Ge2Si9C [P3m1], +1.6% equibiaxial strain in (0001), other strain components zero by PBE+D3 -> density of states within about 0.4 eV of the Fermi level 0.079 states/eV per atom, energy relative to the unstrained cell 6.485 meV/atom, mean in-plane stress, positive in tension 3.232 GPa
SnPtS3Se [P3m1], under biaxial strain of -2.4% in the (0001) plane by GW (G₀W₀@PBE) -> computed smallest direct gap 1.964 eV
hafnium(IV) silicate (HfSiO4) [F-43m], in the unit cell of GeSiO4 by DFT-PBE -> mean electron effective mass 0.65 electron masses
lanthanum iron oxide (LaFeO3) [R-3c], R3c before relaxation by DFT-PBEsol -> density 7.175 g/cm³, mean distance to the nearest neighbour 2.038 Å, lattice constant a 5.447 Å, lattice constant c 13.12 Å, shortest distance from Fe to another atom 1.934 Å [expt.: LaFeO3 (orthorhombic perovskite, Pbnm, Pnma): density 6.705 g/cm³ (powder, XRD Rietveld refinement)]
Ru3Co3Al2 [P-6m2] by DFT-r2SCAN -> net magnetic moment 0.92 μB per atom
Ni2Ge [Pnma] by WC -> density of states within about 0.4 eV of the Fermi level 0.487 states/eV per atom
BaNi2GeAs [C2/m], uniaxial [010] strain of +2% by DFT-PBEsol -> density of states within about 0.2 eV of the Fermi level 0.646 states/eV per atom, energy relative to the unstrained cell 2.717 meV/atom, uniaxial stress, positive in tension 2.321 GPa
CrNb3S6 [P6_322], under biaxial strain of +1.5% in the (10-10) plane by PET-OMat-S (machine-learned potential) -> volume 17.8 Å³ per atom
Ga3AlPAs3 [Amm2], uniaxial [010] strain of +0.8% by DFT-PBE -> lattice constant a 4.021 Å, lattice constant b 8.104 Å, lattice constant c 11.32 Å, density 4.429 g/cm³, mean distance to the nearest neighbour 2.441 Å, shortest distance from Al to its first shell of neighbours 2.458 Å
beryllium dichloride (BeCl2) [Fm-3m] by rSCAN (remark: doubtful: it includes the strain energy of another functional's geometry) -> energy relative to the Ibam structure 1137 meV/atom
rutile (titanium(IV) oxide), under biaxial strain of -0.5% in the (001) plane by DFT-HSE06 -> computed band gap 3.40 eV [expt.: unstrained TiO2 (rutile, P42/mnm): band gap 3.0 eV (bulk)]
BaCaVO4 [I4mm], under biaxial strain of +3% in the (100) plane by DFT-PBEsol -> net magnetic moment 0.11 μB per atom